Calculated properties

Compound & Space group & System & Theory & Remark & Result \\
\hline
lone Cr ad-atom on Al(110) & - & - & transition-state theory on PBEsol with r2SCAN+rVV10's prefactor & the same calculation in r2SCAN+rVV10 missed its lab check on barriers; the adatom is metastable, as it's lower once it enters or rearranges the surface & jump rate per path along the easiest diffusion direction at 25 °C 71000 s⁻¹; jump rate per path along the easiest diffusion direction at 100 °C 2.5e+06 s⁻¹; jump rate per path along the easiest diffusion direction at 250 °C 1.4e+08 s⁻¹; jump rate per path along the easiest diffusion direction at 400 °C 1.3e+09 s⁻¹ \\
adsorbed HI on Ru(0001) bearing 1.3 preadsorbed 1,5-cyclooctadiene (cod) molecules per nm² & - & 1.59 nm² cell, cod: 1,5-cyclooctadiene & rev-vdW-DF2 & - & net Bader charge of the adsorbate -0.03 e; ΔΦ$_{ads}$ -0.13 eV; highest harmonic vibrational frequency of the adsorbate 1305 cm^-1 \\
amorphous In-Ga-O with In:Ga = 1:1 & - & O atom (bonded to 1 In and 2 Ga; 3.78 Å from the defect) at interstitial H (charge -1; as H on metal; nearest metals In at 1.8 Å, In at 2.1 Å, Ga at 2.7 Å, In at 3.2 Å and Ga at 3.4 Å) & r2SCAN & such values missed their lab check; a learned potential made the glass; usually not the lowest form at this charge; includes a lasting rearrangement of the glass & C_Q (e²qQ/h) of ¹⁷O 5.43 MHz; η$_Q$ 0.52 \\
zinc-blende Si$_{0.5}$Ge$_{0.5}$ & - & point defect Pt$_{\mathrm{Si}}$, an ordered alloy, charge +1, spin 1/2, about C3v symmetry, nucleus: Ge with 4 Si at 2.40 Å, 6.01 Å from the atom with the most spin, mean of 3 alike & PBEsol on HSE06 geometries & sensitive to the k-mesh; the isotropic part lacks core polarization & isotropic ⁷³Ge hyperfine constant -7.25 MHz; uniaxial part (A∥ − A$_{iso}$)/2 of the Ge-73 hyperfine tensor -1.64 MHz \\
cubic MgO & Fm$\bar{3}$m, cubic & N$_{\mathrm{O}}$-H$_{\mathrm{i}}$, charge -1, spin 1/2, about Cs symmetry, nucleus: Mg with 1 H at 1.88 Å and 6 O at 2.08 to 2.19 Å, 1.88 Å from the atom with the most spin, mean of 2 alike & DD-PBE0 on HSE06 geometries & this charge is never the stable one; the isotropic part lacks core polarization & isotropic HFCC of magnesium-25 2.85 MHz; b(²⁵Mg) = (A∥ − a)/2 -0.68 MHz \\
monoclinic Ga$_2$O$_3$ & - & Zr$_{\mathrm{Ga}}$-V$_{\mathrm{O}}$, on the Ga site with 6 O neighbours at a mean 2.00 Å and the O site with 3 Ga neighbours at a mean 1.87 Å, net spin 0 μB at charge +1 and 1 μB at charge 0 & HSE06 & the pair isn't bound at some charges & (+/0) level relative to the valence band maximum 4.09 eV; (+/0) level's depth below the conduction band minimum 0.12 eV \\
lone Ni ad-atom on Nb(100) & - & - & transition-state theory on RPBE with r2SCAN+rVV10's prefactor & the same calculation in r2SCAN+rVV10 missed its lab check on barriers; the prefactor is assumed, and may be tenfold off & adatom-surface atom exchange rate per path at 25 °C 8.7e-09 s⁻¹; adatom-surface atom exchange rate per path at 100 °C 0.00011 s⁻¹; adatom-surface atom exchange rate per path at 250 °C 5.2 s⁻¹; adatom-surface atom exchange rate per path at 400 °C 2000 s⁻¹ \\
a-In–Ga–Zn–O with cation ratio In:Ga:Zn = 4:1:1 & - & O atom (bonded to 3 In and 1 Ga; 3.45 Å from the defect) at an O vacancy (charge 0; the missing O was bonded to 3 In and 2 Zn; nearest metals In at 1.5 Å, In at 2.3 Å, In at 2.4 Å, Zn at 2.4 Å and Zn at 2.5 Å) & r2SCAN & not checked against measurements; a learned potential made the glass; with the core hole its sign may differ & O 1s binding energy shift in the initial-state approximation, relative to the O mean in the pristine film 0.32 eV; O 1s BE shift (initial state only, same atom, defective minus pristine) 0.10 eV \\
aqueous conversion of [MoO(C2H4NO2)(OH)2(H2O)] (octahedral, doublet, ligand bound by 1 amine N and 1 carboxyl O) to [MoO(C2H4NO2)(OH)2] (square pyramidal, doublet, ligand bound by 1 amine N and 1 carboxyl O) & - & balanced by liquid water; ligand, in any protonation state: glycinate & ωB97M-V/SMD//B3LYP-D4 with 12 explicit outer waters and a learned potential's vibrations & not checked against measurements; unsure by about 10 kJ/mol & change in standard Gibbs free energy at 25 °C 27.0 kJ mol⁻¹ \\
zircon-type ZrSiO$_4$ & - & point defect H$_{\mathrm{i}}$, charge 0, spin 1/2, about C1 symmetry, nucleus: O with 1 Si at 1.61 Å and 2 Zr at 2.21 to 2.22 Å, 2.22 Å from the atom with the most spin & DD-PBE0 on HSE06 geometries & this charge is never the stable one & isotropic hyperfine parameter a for ¹⁷O 5.47 MHz; anisotropic ¹⁷O hyperfine coupling constant b (A∥ = a + 2b) -1.84 MHz; Voronoi spin population of the atom 0.036 electrons \\
Ruddlesden-Popper Ba4Ti3O10 & - & (001) film at -2% biaxial strain, space group Fmm2, the ideal Ruddlesden-Popper cell's axes a ≤ b & PBEsol on r2SCAN+rVV10 geometries & not checked against measurements & average BEC of Ba along a 2.77 e; ⟨Z*$_{bb}$⟩ of Ba 2.77 e; mean barium Born dynamical charge along c 2.82 e; average BEC of Ti along a 7.11 e; ⟨Z*$_{bb}$⟩ of Ti 7.11 e; mean titanium Born dynamical charge along c 5.84 e \\
C dangling bond (backed by three Si) with added OH near the interface of Al2O3 on 4H-SiC(0001) & - & 1.1 Å into the 4H-SiC from interface 2, the C face, (000-1), of 4H-SiC against Al2O3 & HSE06 & one site in one model; one charge is only metastable; a lower structure may be missing; the passivant also bonds to other atoms; the passivant doesn't stay bonded at the defect; the defect moves or rebonds away from this site; its depth differs with its charge; this method missed its lab check & ε(+2/+1) − E$_{VBM}$, 4H-SiC -0.24 eV \\
reaction Ni(tmeda)Cl2* → Ni(tmeda)Cl* + Cl* on Ni/Si-terminated NiSi(111) precovered with 2.6 Si per nm² & - & 1.54 nm² cell, tmeda: tetramethylethylenediamine & rev-vdW-DF2 & this method missed its lab check on clean surfaces' barriers; an adsorbed state may be short-lived; the surface itself rearranges; further bonds break past the saddle & activation energy from the adsorbed reactant 0.19 eV \\
sphalerite-structure ZnO:(Li,Sc) with 4.17 at.% Li and 4.17 at.% Sc relative to all cations & - & stress-free, one quasi-random Zn44Li2Sc2O48 cell & r2SCAN+rVV10 & - & effective coordination number (ECN) of O 4.0; average bond distance of O to its bonded neighbors 1.967 Å \\
Si atom adsorbed on Si/W-terminated WSi$_2$(103) (C11b phase) & - & ideal cut & r2SCAN + transition-state theory with r2SCAN vibrations & this method missed its lab check on pure metals' adatoms; this ideal face wouldn't be stable in equilibrium & log10[D$_d$ (cm²/s)] along [010] at T = 300 °C -6.9 \\
reaction in which H$_2$SO$_5$ in water oxidizes the silicon–germanium bond of the SiGe model cluster SiH(GeH$_3$)$_2$-GeH$_3$ & - & 3 further explicit waters, etchant at 1 mol/L, its parts already together, one-step oxidation & r2SCAN-D4/SMD//B3LYP-D4 & this method missed its lab check & Gibbs free energy of association of the separated reactants into the reactant complex at 25 °C 35.5 kJ mol⁻¹; free-energy barrier relative to infinitely separated reactants, Si-O forms, Ge-O forms, Si-Ge breaks, O-O breaks, 2 H transfers, 25 °C 99.5 kJ mol⁻¹; product-complex free energy at 25 °C, referenced to the free reactants -380.3 kJ mol⁻¹ \\
hexagonal Ta$_2$AlC & P6$_3$/mmc, hexagonal & point defect Fe$_{\mathrm{Ta}}$ & RPBE on r2SCAN geometries & not checked against measurements & Fe impurity formation energy, referenced to bulk Fe and bulk Ta 1.81 eV \\
interstitial N diffusion along the Σ5 (210)[001] symmetric tilt boundary of CsCl-type RuAl & - & - & RPBE & not checked against measurements & barrier height for diffusive migration along [001] 0.35 eV; barrier height for diffusive migration along [1$\bar{2}$0] 1.77 eV; migration barrier along the easiest direction, referenced to bulk -1.29 eV; migration barrier in the easiest direction minus the bulk's, plus the segregation energy -1.42 eV \\
cubic ordered Mg$_{0.125}$Zn$_{0.875}$Se & F$\bar{4}$3m, cubic & point defect N$_{\mathrm{Se}}$, an ordered alloy, on the 16e site with 3 Zn + 1 Mg neighbours at a mean 2.47 Å & DD-RSH-CAM & - & N–Zn nearest-neighbour bond length for charge -1 1.96 Å; N displacement from the ideal lattice site, charge state -1 0.03 Å \\
interstitial Li in amorphous W$_{36}$Si$_{14}$N$_{50}$ & - & relaxed from the largest voids, mean over sites & r2SCAN & not checked against measurements; a learned potential made the glass; an estimate, as the glass settled further at some sites & solution energy relative to bulk Li -1.75 eV \\
a shorted capacitor of polar (Pca21) Hf0.5Zr0.5O2 (001) between Ti-ended TiN(111) electrodes & - & 8 cation planes thick, ordered alloy, rock-salt TiN strained to fit the film, abrupt single-domain model, polarization counted from cubic fluorite, polarized from bottom to top, with one added O atom between cation planes 6 and 7 from the bottom, one per 79 Å², neutral cell, planes counted from the interface that the polarization points away from & r2SCAN+rVV10 & not checked against measurements; the film became distorted at an interface & Fermi-level-referenced band shift from the defect at cation plane 7 -0.12 eV; Fermi-level-referenced band shift from the defect at cation plane 8 -0.03 eV \\
SiH3CH3 adsorbed on Si-terminated Mo3Si(110) precovered with 5.9 I per nm² & - & 1.35 nm² cell & r2SCAN+rVV10//rev-vdW-DF2 & the same calculation in rev-vdW-DF2 missed its lab check on clean surfaces; it binds differently on the clean surface & change in adsorption energy relative to the clean surface (positive = weaker binding) 1.31 eV \\
non-crystalline La$_2$Si$_2$O$_7$ & - & reaction La-O + HCl → La-Cl + H-O of one molecule with one La-O bond, at one 2.64 Å bond picked as typical, with the attacked La bonded to 8 O, and the leaving O to 1 Si and 3 La at angles of 94°, 98° and 113° to the bond & r2SCAN on r2SCAN+rVV10 geometries & the same calculation in r2SCAN+rVV10 missed its lab check on reaction energies; a learned potential made the glass; other bonds change too; the search is unsure in glasses with a metal; the molecule falls apart with no barrier; the attacked bond doesn't fully break & reaction energy ΔE referenced to the isolated molecule and the bare glass, negative if favorable -0.06 eV \\
the reaction CHC* → CH* + C* on Al-terminated NiAl(100) & - & - & RPBE//rev-vdW-DF2 & not checked against measurements & energy change of the surface reaction, each species adsorbed on its own -0.83 eV \\
monoclinic ZrO$_2$ & - & point defect Co$_{\mathrm{Zr}}$, charge -2, spin 3/2, about C1 symmetry, nucleus: Zr with 7 O at 1.97 to 2.34 Å, 3.85 Å from the atom with the most spin & r2SCAN on HSE06 geometries & hardly checked against measurements for such a metal; the isotropic part lacks core polarization; in a test radical the isotropic part was over 25% off the all-electron value & ⁹¹Zr dipolar hyperfine term T (A∥ = a$_{iso}$ + 2T) -0.29 MHz \\
Rh adatom on Si-terminated RhSi(011) (MnP type, b < a < c setting) with 2.5 Cl nm⁻² preadsorbed & - & 1.58 nm² cell & r2SCAN+rVV10//rev-vdW-DF2 & the same calculation in rev-vdW-DF2 missed its lab check on clean surfaces & formation energy relative to Rh(s) 0.66 eV; change in adsorption energy relative to the clean surface (positive = weaker binding) -0.11 eV \\
polar orthorhombic (Pca21) HfO2 with Al on 6.25% of the cation sites and Mo on 3.12% of the cation sites & - & stress-free, one quasi-random Hf29Al2MoO64 cell, lowest unconstrained path found for polarization reversal in 32 formula units & r2SCAN+rVV10 & not checked against measurements; the saddle is unconfirmed & energy barrier for polarization reversal 36.1 meV per formula unit \\
hexagonal La$_2$O$_3$ & P$\bar{3}$m1, trigonal & N$_{\mathrm{O}}$-H$_{\mathrm{i}}$, charge -1, spin 1/2, on the O site with 6 La at a mean 2.73 Å, about C3v symmetry, nucleus: O with 4 La at 2.33 to 2.42 Å, 3.82 Å from the atom with the most spin, mean of 3 alike & PBEsol on HSE06 geometries & this charge is never the stable one & isotropic hyperfine parameter a for ¹⁷O 0.24 MHz; anisotropic ¹⁷O hyperfine coupling constant b (A∥ = a + 2b) -1.75 MHz; nuclear quadrupole coupling constant of ¹⁷O 0.67 MHz; Voronoi spin population of the atom 0.036 electrons \\
inward diffusion of P at the Si/Ti-terminated C54-TiSi2(131) surface & - & axes a < b < c, 1.4 P atoms/nm², from its most stable site up to 2.15 Å deep to that 2.15 to 4.3 Å deep & rev-vdW-DF2 & not checked against measurements; a host atom moved far off its site; metastable, as a structure with a displaced host atom lies over 1 eV lower; the saddle leads to a state with a displaced host atom; not the effective barrier, as the route passes a lower minimum that would trap the atom & E$_{TS}$ − E$_{IS}$ without zero-point energy 0.45 eV \\
a-In–Ga–Zn–O with cation ratio In:Ga:Zn = 1:1:4 & - & Zn atom (bonded to 4 O; 3.60 Å from the defect) at interstitial H (charge -1; as H on metal; nearest metals Zn at 1.7 Å, In at 2.0 Å, Zn at 2.8 Å, In at 3.3 Å and Zn at 3.4 Å) & r2SCAN & not checked against measurements; a learned potential made the glass; usually not the lowest form at this charge; without the cell's charged background, about 0.2 eV higher per unit of positive charge; with the core hole its sign may differ & Zn 1s binding energy shift in the initial-state approximation, relative to the Zn mean in the pristine film 0.08 eV; Zn 1s BE shift (initial state only, same atom, defective minus pristine) -0.10 eV \\
single Al adatom on monolayer h-BN under 3% of biaxial tension & - & - & transition-state theory on rev-vdW-DF2 with r2SCAN+rVV10's prefactor & the same calculation in r2SCAN+rVV10 missed its lab check on barriers; only a scale, as the barrier is under 3 kT & jump rate per path along the easiest diffusion direction at 25 °C 3.9e+11 s⁻¹; jump rate per path along the easiest diffusion direction at 100 °C 6.3e+11 s⁻¹; jump rate per path along the easiest diffusion direction at 250 °C 1.1e+12 s⁻¹; jump rate per path along the easiest diffusion direction at 400 °C 1.5e+12 s⁻¹ \\
reaction Al(CH3CH(CH2)CH3)2(Me-amd)* → Al(CH3CH(CH2)CH3)2* + Me-amd* on Al-terminated Ni2Al3(10-11) & - & Me-amd: N,N'-dimethylacetamidinate & rev-vdW-DF2 & - & Al-N bond length in the transition state (breaking bond) 2.75 Å; TS imaginary mode frequency with a frozen slab (absolute value) 48 cm^-1; net charge on the adsorbate at the saddle point (Bader partitioning) -1.13 e; ZPE difference between transition state and initial state -0.02 eV \\